{"formula": "amorphous SiO2 surface at a coverage of 4.1 OH per nm²", "case": "O atom (in a molecule with no bond to the surface; bonded to C; accepting 2 H bonds from O) of intact adsorbed MeCHO, adsorbate coverage of 0.69 per nm²", "xc": "PBEsol ΔSCF on r2SCAN+rVV10 geometries", "remark": "not checked against measurements; one small patch, and a learned potential made the glass; the surface is metastable, as it has a lower form; at best metastable, as a reacted form is lower; less sure, as electrons probably drifted into a level that the hole pulls down", "core-level O 1s binding-energy shift (relative to O bonded to C in gaseous MeCHO) [eV]": 0.53}
{"formula": "4H-SiC", "sg": "P63mc", "case": "F on C's site, 4H polytype, hexagonal (h) C site, neutral, 1 unpaired electron, F relaxed off the site, averaged over directions", "xc": "r2SCAN + T-matrix and Boltzmann transport", "remark": "this method missed its lab check; leaves out scattering by the defect's spin or reorientation; may not be converged in the phonon mesh; rough, as it's largely extrapolated to long waves; rough, as a distortion around the defect is nearly unstable", "lattice thermal conductivity at 300 K (1e21 defects/cm³) [W/(m K)]": 58.1}
{"formula": "Ru", "sg": "P63/mmc", "case": "under uniaxial tension along [0001], all other stress components relaxed", "xc": "DFT (r2SCAN)", "strain energy (at 1% tensile strain) [meV/atom]": 2.4, "strain energy (at 2.5% tensile strain) [meV/atom]": 14.6, "strain energy (at 5% tensile strain) [meV/atom]": 55.9}
{"formula": "monoclinic Ga2O3", "case": "substitutional N impurity at the O site paired with a missing Ga atom, charge +3, spin 1/2, on the Ga site with 4 O at a mean 1.84 Å and the O site with 3 Ga at a mean 1.91 Å, about Cs symmetry, nucleus: Ga with 4 O at 1.83 to 1.86 Å, 5.49 Å from the atom with the most spin", "xc": "PBEsol on HSE06 geometries", "remark": "the isotropic part lacks core polarization", "isotropic ⁶⁹Ga hyperfine coupling a [MHz]": 21.8, "axial ⁶⁹Ga hyperfine coupling b (A∥ = a + 2b) [MHz]": 0.66}
{"formula": "In3AlAs4", "sg": "P-43m", "case": "W interstitial, ordered alloy, elemental reference states for all atomic chemical potentials", "xc": "rev-vdW-DF2 with HSE06 band edges", "remark": "a lower state may be missing; not checked against measurements", "formation energy with Fermi level in mid gap [eV]": 4.96, "most stable charge with Fermi level in mid gap [e]": 3}
{"formula": "gas-phase dissociative electron attachment e⁻ + IrCp(CO)(SMe2) → Ir(CO)(SMe2)⁻ + Cp", "xc": "PBE0-D3(BJ)//ωB97X-D3(BJ)", "remark": "not checked against measurements", "thermochemical threshold energy at 0 K [eV]": 2.80}
{"formula": "reaction TaH* → Ta* + H* on N-terminated ε-TaN(10-11)", "xc": "r2SCAN+rVV10//rev-vdW-DF2", "remark": "this method puts whole depositions too far uphill", "reaction energy (each species adsorbed separately) [eV]": 0.21}
{"formula": "amorphous Ga-Zn-O with Ga:Zn = 5:1", "case": "O atom (bonded to 3 Ga and 1 Zn at 1.85 to 2.10 Å), non-defective cell, melt-quench realization 2", "xc": "DFT (r2SCAN)", "remark": "such values missed their lab check; a learned potential made the glass", "quadrupole coupling C_Q of ¹⁷O [MHz]": 3.66, "field-gradient asymmetry η": 0.39}
{"formula": "amorphous SiOₓ with x = 1.75 (modelled as Si40O70)", "case": "reaction Si-O + HF → Si-F + H-O of one molecule with one Si-O bond, at one 1.63 Å bond picked for a low transition state, with the attacked Si bonded to 4 O, and the leaving O to 2 Si at an angle of 119° to the bond", "xc": "r2SCAN+rVV10", "remark": "barely checked against measurements; the glass is a bond-switching model; probably about 0.2 eV too low, to judge by coupled cluster on molecules; the attacked bond doesn't fully break", "transition-state energy (relative to the free gas and the empty glass) [eV]": 0.39, "activation barrier (from the molecule's lowest state beside the bond) [eV]": 0.78}
{"formula": "Si(100)-(2×1):F with one F on each dimer atom", "case": "etch step F2(g) → F (on a further Ge and a further Si) + F (on a further Si), with the surface's Ge-Si parted (the first reaction of F2 near the Si-Ge back bond of (*Ge)SiF3; once the site has reacted with 2 F2; Ge in place of three of the site's Si neighbours), 1.18 nm² surface cell", "xc": "r2SCAN+rVV10", "remark": "the saddle may be that of another motion", "F-F distance at the transition state (a bond that the reaction breaks) [Å]": 1.41, "lower bound on the transition state's imaginary frequency [cm-1]": 52}
{"formula": "neutral Os atom interacting with a neutral Bi atom in vacuum", "case": "lowest-energy state found, zero impact parameter, as a function of c.m. collision energy", "xc": "scalar-relativistic MP2", "remark": "not checked against measurements; lacks spin-orbit coupling, which matters here; less sure, as one determinant describes the pair poorly", "distance of closest approach (at 10 eV) [Å]": 1.790, "distance of closest approach (at 30 eV) [Å]": 1.578}
{"formula": "gaseous MoH2F3⁻", "case": "triplet, anion of: trifluorodihydridomolybdenum", "xc": "ωB97X-D3(BJ)", "zero-point energy [eV]": 0.484, "lowest harmonic wavenumber [cm-1]": 74, "highest harmonic wavenumber [cm-1]": 1965}
{"formula": "self-trapped holes (a peroxide at charge +2) in amorphous Ga-Zn oxide (Ga:Zn = 1:1)", "case": "on atoms within a few Å of an O site at the top of the valence band, originally bonded to Ga at 1.81 Å, Zn at 1.88 Å, Zn at 1.96 Å", "xc": "HSE06 (relaxed in HSE06)", "remark": "a learned potential made the glass; not checked against measurements, and a related check on crystals missed; one site in one model", "transition level below conduction band (+1/0) [eV]": 2.98, "transition level above valence band (+1/0) [eV]": 0.21}
{"formula": "bare W(110)", "case": "reaction C4H12NSi* + H2O → C4H13NSi + OH* at a full inhibitor layer of bis(dimethylamino)dimethylsilane (bound by SiMe2(NMe2)2 → SiC4H12N* + C2H6N*; 1.3 per nm²), 1.48 nm² cell", "xc": "r2SCAN+rVV10", "remark": "this method missed its lab check on layers' densities and losses", "reaction energy (from the separated reactants to the separated products) [eV]": 1.22, "reaction energy (from the separated reactants to the separated products, with the surface annealed) [eV]": 1.06}
{"formula": "Ca/Zr co-substituted wurtzite GaN with cation-site fractions of 4.17% Ca and 4.17% Zr", "case": "relaxed lattice parameters and positions (zero stress), one Ga44Ca2Zr2N48 SQS, no configurational averaging", "xc": "r2SCAN+rVV10", "remark": "not checked against measurements", "longitudinal sound speed along c at open circuit [km/s]": 7.69}
{"formula": "an O vacancy with added NH near the interface of amorphous SiO2 on amorphous InGaZnO4 (model 2)", "case": "1.3 Å into the amorphous InGaZnO4 from interface 2", "xc": "hybrid DFT (HSE06)", "remark": "one site in one model; a lower structure may be missing; not checked against measurements", "binding energy (positive if bound) relative to a free NH radical (Fermi level at the CBM of amorphous InGaZnO4) [eV]": 3.90}
{"formula": "amorphous In-Ga-O with In:Ga = 3:1", "case": "in the absence of defects", "xc": "HSE06 on r2SCAN geometries", "remark": "such values missed their lab check; a learned potential made the glass", "mean size of the quadrupole coupling C_Q of ¹⁷O (mean over 4 quenched samples) [MHz]": 3.73, "mean size of the quadrupole coupling C_Q of ¹⁷O (lowest of 4 quenched samples) [MHz]": 3.56, "mean size of the quadrupole coupling C_Q of ¹⁷O (highest of 4 quenched samples) [MHz]": 3.85, "scatter (1σ) of the mean size of the quadrupole coupling C_Q of ¹⁷O (over 4 quenched samples) [MHz]": 0.13, "mean size of the quadrupole coupling C_Q of ⁷¹Ga (mean over 4 quenched samples) [MHz]": 16.9, "mean size of the quadrupole coupling C_Q of ⁷¹Ga (lowest of 4 quenched samples) [MHz]": 15.8}
{"formula": "CaSi", "sg": "Cmcm", "case": "missing Ca atom", "xc": "DFT (r2SCAN)", "relaxation volume (96-site supercell) [Å³]": -1.8}
{"formula": "(2×1)-reconstructed Si0.5Ge0.5(100) with each dimer atom capped by one Cl", "case": "reaction Si2H6 → SiH2(SiH3)* + H* (opening one of the surface's Si-Ge bonds), 1.22 nm² supercell", "xc": "ωB97M-V//r2SCAN+rVV10", "remark": "r2SCAN+rVV10 missed its lab check on barriers; a lower path may exist; one random arrangement of the alloy", "transition-state energy (relative to the separated reactants) [eV]": 1.65}
{"formula": "an extra In atom in amorphous Al3O3N", "case": "charge +3, Fermi level at mid-gap, mean over cells' lowest sites", "xc": "r2SCAN+rVV10 on r2SCAN geometries", "remark": "not checked against measurements; a learned potential made the glass", "solution energy (against bulk In) [eV]": 1.98, "solution energy (against a free In atom) [eV]": -0.67}
{"formula": "amorphous Al2O3 with 7.2 F per nm²", "case": "reaction Al* + F* + SiH4(g) → AlH* + SiH3F(g) at a top Al atom (originally bonded to 2 O and 2 F), 1.11 nm² cell", "xc": "r2SCAN+rVV10", "remark": "not checked against measurements; one patch of a glass that a learned potential made; the surface is metastable, as it has a lower form", "reaction energy of the ligand's uptake [eV]": 0.66}
{"formula": "amorphous In2O3", "case": "O atom (bonded to 4 In; 2.45 Å from the defect) at an O vacancy holding one H (charge +1; as H on metal; the missing O was bonded to 4 In; nearest metals In at 2.0 Å, In at 2.1 Å, In at 2.4 Å, In at 2.4 Å and In at 3.7 Å)", "xc": "DFT (r2SCAN)", "remark": "such values missed their lab check; a learned potential made the glass", "quadrupole coupling C_Q of ¹⁷O [MHz]": -2.03, "field-gradient asymmetry η": 0.19}
{"formula": "the gas-phase reaction HfCl3(OSiH3) → HfCl3 + OSiH3", "xc": "a collision-limit estimate on ωB97M-V//PBE0-D3(BJ)", "remark": "not checked against measurements", "log10 of an upper bound on the high-pressure rate constant in s⁻¹ (200 °C)": -45.1, "log10 of an upper bound on the high-pressure rate constant in s⁻¹ (300 °C)": -34.0, "log10 of an upper bound on the high-pressure rate constant in s⁻¹ (400 °C)": -26.2}
{"formula": "5-layer stack of BN in Ab Bc Ca Bc Ca stacking", "case": "stacking notation starts at the bottom, capitals mark anions", "xc": "DFT-LDA", "remark": "not checked against measurements; the LDA lacks long-range dispersion", "interlayer binding energy (per interface) [meV/Å²]": 10.29}
{"formula": "gaseous SiH(CF3)", "case": "name: hydrido(trifluoromethyl)silicon", "xc": "PBE0-D3(BJ)//ωB97X-D3(BJ)", "remark": "this method's mean absolute error is over its lab check's limit", "adiabatic electron affinity [eV]": 1.87}
{"formula": "polar orthorhombic (Pca2_1) HfO2, Al on 3.12% of cation sites, Gd on 3.12% of cation sites, compensating O vacancies on 1.56% of O sites", "case": "relaxed lattice parameters and positions (zero stress), one Hf30AlGdO63 SQS, no configurational averaging", "xc": "r2SCAN+rVV10", "effective coordination number of O": 3.3, "mean bond length of O [Å]": 2.119}
{"formula": "MoOI3* → MoOI2* + I* on Mo(321)", "xc": "harmonic transition-state theory on r2SCAN+rVV10//rev-vdW-DF2", "remark": "the same calculation in rev-vdW-DF2 missed its lab check on barriers; a pose with a barely broken bond is lower; the barrier may be too low, as DFT didn't follow the whole path", "log10 of the forward rate constant in s⁻¹ (200 °C)": 12.1, "log10 of the forward rate constant in s⁻¹ (300 °C)": 12.1, "log10 of the forward rate constant in s⁻¹ (400 °C)": 12.2}
{"formula": "amorphous oxide with a metal composition of In:Ga:Zn = 2:1:1", "case": "random O atom, in the absence of defects", "xc": "r2SCAN with half a core hole", "remark": "such values missed their lab check; a learned potential made the glass", "centroid of the O K-edge absorption (over 528 to 548 eV, with 1 eV broadening, calibrated to ZnO's measured peak, mean over the 5 sites where it's bonded to 4 In) [eV]": 538.39, "centroid of the O K-edge absorption (over 528 to 548 eV, with 1 eV broadening, calibrated to ZnO's measured peak, mean over the 3 sites where it's bonded to 1 In and 2 Ga) [eV]": 538.99}
{"formula": "amorphous oxide with a metal composition of In:Ga:Zn = 1:3:6", "case": "O atom (bonded to 2 Ga and 1 Zn; 2.82 Å from the defect) at an O vacancy holding one H (charge -1; as H on metal; the missing O was bonded to 1 Ga and 3 Zn; nearest metals Ga at 1.7 Å, Zn at 2.0 Å, Zn at 2.7 Å, Zn at 3.1 Å and Zn at 3.2 Å)", "xc": "DFT (r2SCAN)", "remark": "not checked against measurements; a learned potential made the glass; it may ionize in a larger cell; metals trap two of the electrons, and in HSE06 such forms are almost never as stable as charge +1; without the cell's charged background, about 0.2 eV higher per unit of positive charge; with the core hole its sign may differ", "initial-state O 1s binding-energy shift (relative to its element's mean in the defect-free film) [eV]": 0.41, "initial-state O 1s binding-energy shift (relative to the same atom without the defect) [eV]": 0.12}
{"formula": "one Ir atom on free-standing 1L 1H-MoS2 with a 21.8°-misoriented 5-7 tilt boundary with S-S bonds", "xc": "RPBE on r2SCAN+rVV10 geometries", "remark": "not checked against measurements; the path didn't fully converge; assumes that the spin changes freely; leaving the opening costs more", "barrier to pass through the sheet from its deepest site [eV]": 1.83}
{"formula": "interstitial-type O defect near the boundary of non-crystalline HfO2 on non-crystalline In3GaZn2O8", "case": "0.9 Å into the amorphous HfO2 from interface 1, bonded to 2 Hf + 1 O at charge +1, bonded to 1 Hf + 1 In + 1 Zn at charge -2", "xc": "hybrid DFT (HSE06)", "remark": "one site in one model; this method missed its lab check", "effective correlation energy U (charge 0) [eV]": 0.87, "effective correlation energy U (charge -1) [eV]": -0.77}
{"formula": "Ni diffusion along the Σ9 (221)[1-10] symmetric tilt grain boundary in fcc Cu", "xc": "RPBE", "remark": "the same calculation in r2SCAN missed its lab check", "segregation energy from its most stable site in bulk Cu (negative if bound) [eV]": 0.00}